Calculated properties

Rh2 cluster adsorbed on the clean (-111) surface of monoclinic ZrO2, most stable configuration found, no reaction with the surface | r2SCAN+rVV10 (remark: this method missed its lab check) | E_form per atom (vs. bulk metal): 2.42 eV | Eb/n relative to isolated gas-phase atoms (positive = bound): 3.37 eV
ZrCl4 adsorbed on Si(111), with one OH on each top Si atom, coverage 0.87 per nm², intact | rev-vdW-DF2//r2SCAN+rVV10 (remark: not checked against measurements; an idealized termination; at best metastable, as a reacted form is lower in r2SCAN+rVV10) | adsorption energy E_ads (negative = exothermic): -0.96 eV